At the HSE06+D3(BJ) level, a freestanding sheet of ordered InTe₀.₂₅Se₀.₃₇₅S₀.₃₇₅ [Cm, no. 8] (1 layer) (remark: doubtful) shows an electron affinity of 3.98 eV.
According to LDA, the (110) face of Ir₇Rh₃ [C2/m, no. 12] (11.0 Å film) has a density of states within about 0.2 eV of the Fermi level of 1.231 states/eV per atom.
According to r2SCAN, NbV₄Ru [Amm2, no. 38] has a volume of 14.0 Å³/atom.
At the r²SCAN+rVV10+SOC level, a neutral phosphorus-site vacancy in SrMoNiP₂ [I4̄m2, no. 119] (25-atom cell, from the pure elements) (remark: doubtful: it includes the strain energy of another functional's geometry) shows a formation energy of 4.03 eV.
At the r2SCAN level, the (001) face of Y₂SiSe [I4₁/amd, no. 141] (8.6 Å film) shows a density of states within about 0.2 eV of the Fermi level of 0.112 states/eV per atom.
At the LDA level, the (110) face of Lu₂Zr₂O₇ [C2/m, no. 12] (10.9 Å film) shows an ionization potential of 6.84 eV.
At the r²SCAN+SOC level, the (101) face of Ti₃Ru₂Cu [P4/mmm, no. 123] (8.7 Å film) shows a work function of 3.57 eV.
At the MACE-MPA-0 (machine-learned potential) level, Ta₂MoMnRu₂ [I4mm, no. 107] shows a formation energy of -0.16 eV/atom.
According to PBEsol, a neutral selenium-on-lead antisite defect in PbSe [P3̄m1, no. 164] (36-atom cell, Pb-rich) (remark: doubtful: the cell's symmetry or starting geometry may have kept it from a lower structure) has a formation energy of 3.23 eV.
According to rev-vdW-DF2, the (112̄0) face of CsIBr₂ [R3̄m, no. 166] (9.6 Å film) has an ionization potential of 5.90 eV.
According to HSE06, CmPd₃ [Pm3̄m, no. 221] (remark: not the ground state) has a calculated band gap of 0.00 eV.
At the HSE06 level, the (001) face of Cd₃O₂Cl₂ [P2₁/c, no. 14] (11.9 Å film) shows a calculated band gap of 2.93 eV.
According to PBEsol, antimony on the niobium site in L12 NbRh₃ (25% Sb) has a density of states within about 0.4 eV of the Fermi level of 0.694 states/eV per atom.
According to r2SCAN, palladium on the titanium site in B2 TiCo [Pm3̄m, no. 221] (1 in 16) has a lattice constant a of 2.980 Å, a mean distance from the doped site to its 8 nearest neighbours of 2.688 Å and a change in volume per atom of -0.795 %.
At the HSE06 level, chromium on the magnesium site in wurtzite MgSe (1 in 24) shows a lattice constant a of 4.237 Å, a lattice constant c of 6.779 Å, a mean distance from the doped site to its 4 nearest neighbours of 2.566 Å and a change in volume per atom of -0.112 %.
According to PBEsol, the (112̄0) face of MgHfAs₂ [R3̄m, no. 166] (9.5 Å film) has a work function of 4.52 eV.
At the rev-vdW-DF2 level, gallium on the boron site in Mg₂B [P3̄m1, no. 164] (1 in 18) (remark: doubtful: it includes the strain energy of another functional's geometry) shows a substitution energy of 1.64 eV.
According to PBEsol, a neutral Nb-on-Ti antisite in Ti4Nb4Zn [I4/mmm] (27-atom cell) has a density of states within about 0.4 eV of the Fermi level of 1.182 states/eV per atom.
According to HSE06, the (11-20) surface of In2Al2P3As [P3m1] (6.1 Å film) has a surface energy of 0.72 J/m2.
At the HSE06 level, YbCuPbSe3 [Cmcm] shows a density of states within about 0.4 eV of the Fermi level of 0.596 states/eV per atom.
At the r2SCAN level, a neutral germanium-site vacancy (site 1 of 2) in ordered Zr₀.₅Ti₀.₅Ge₂O₆ [C2, no. 5] (36-atom cell) shows a net spin moment of the cell of 2 μB and a largest spin moment on one atom of 0.545 μB.
According to PBEsol, Sc3InN2 [P63/mmc] (remark: doubtful) has a density of states within about 0.4 eV of the Fermi level of 0.356 states/eV per atom.
At the PET-OMat-S (machine-learned potential) level, the (100) face of PdAg₃ [Pmmn, no. 59] (7.0 Å film) shows a surface energy of 0.85 J/m2.
At the HSE06 level, NbW₃Se₅Te₃ [P1, no. 1] shows a density of states within about 0.4 eV of the Fermi level of 0.318 states/eV per atom.